Relaxed structures from a DFT study of a free-standing (001) film of 8 cation layers cut from polar orthorhombic (Pca21) Hf0.5Zr0.5O2; polar axis c, Hf and Zr in alternate planes, with 2 H2O taken up on each face and 1 × (H⁺ taken off on the positive face and H⁺ added on the negative face) per 26 Å² cell

They can include metastable forms, forms that only their symmetry keeps from distorting, and reference structures, such as a clean host or a free molecule. Many lattices were held, and may come from another functional. Learned potentials proposed many of the starting structures, and made any amorphous part.

A film (8 H, 8 Hf, 36 O and 8 Zr atoms), relaxed in r2SCAN+rVV10:
60
Lattice="5.0381 0 0 -0.0016 5.2489 0 0 0 36.3" pbc="T T F"
H 2.446 1.135 6.976
O 2.177 1.381 7.866
O 2.89 4.036 8.036
H 1.026 2.565 8.099
H 4.035 5.163 8.214
O 4.677 0.619 8.541
O 0.467 3.19 8.624
Zr 3.612 2.476 9.13
Hf 1.469 4.992 9.139
O 2.309 1.211 10.37
O 2.716 3.841 10.496
O 0.36 4.555 11.02
O 4.617 1.943 11.075
Hf 3.699 0.166 11.695
Zr 1.303 2.778 11.701
O 2.307 1.363 12.948
O 2.727 4.02 12.983
O 4.676 0.672 13.55
O 0.386 3.3 13.588
Zr 3.681 2.452 14.206
Hf 1.355 5.073 14.222
O 2.307 1.222 15.486
O 2.719 3.867 15.501
O 4.644 1.938 16.1
O 0.357 4.569 16.081
Hf 3.68 0.167 16.747
Zr 1.337 2.789 16.739
O 2.312 1.374 18.021
O 2.725 4.022 18.024
O 4.676 0.677 18.6
O 0.385 3.306 18.627
Zr 3.692 2.454 19.265
Hf 1.35 5.075 19.274
O 2.304 1.218 20.554
O 2.718 3.866 20.554
O 4.648 1.934 21.145
O 0.35 4.563 21.121
Hf 3.679 0.167 21.801
Zr 1.34 2.788 21.791
O 2.318 1.387 23.1
O 2.717 4.035 23.091
O 4.685 0.687 23.627
O 0.374 3.314 23.646
Zr 3.709 2.458 24.325
Hf 1.331 5.079 24.332
O 2.717 3.856 25.629
O 2.268 1.22 25.658
O 0.258 4.479 26.09
O 4.679 1.87 26.155
Zr 1.329 2.819 26.822
Hf 3.661 0.176 26.867
O 2.722 1.769 28.145
O 2.263 4.387 28.076
H 1.532 4.947 28.412
H 4.151 2.604 28.505
O 4.925 0.2 28.595
O 0.028 2.946 28.689
H 4.957 3.933 28.886
H 2.354 1.589 29.015
H 4.677 0.772 29.324
